{"formula": "gaseous WH2F3⁻", "case": "singlet, anion of: trifluorodihydridotungsten", "xc": "ωB97X-D3(BJ)", "remark": "a ground state's spin is unsure", "W Hirshfeld charge [e]": 0.20, "charge on each hydrogen atom by Hirshfeld partitioning [e]": -0.16, "least positive fluorine partial atomic charge (Hirshfeld) [e]": -0.36, "most positive stockholder (Hirshfeld) charge of any F atom [e]": -0.26}
{"formula": "substitutional chlorine impurity (Cl_O) in amorphous InGaZnO4 prepared by melt quenching at 3 K/ps", "case": "O site with Zn–O = 1.98 Å and In–O = 2.15, 2.17, 2.19 Å before defect formation", "xc": "HISS", "remark": "a learned potential made the glass; not checked against measurements; one site in one model", "energy of the oxygen vacancy filling reaction with half a molecule of Cl2 (defect charge 0 unfilled and +1 filled, Fermi level at the conduction band minimum, negative if favoured) [eV]": -1.90, "energy of the oxygen vacancy filling reaction with half a molecule of Cl2 (defect charge +2 unfilled and +1 filled, Fermi level at the conduction band minimum, negative if favoured) [eV]": -1.96}